{"formula": "MgFe2F6", "sg": "Cmmm", "xc": "r²SCAN+U", "cell volume per atom [Å³/atom]": 11.8}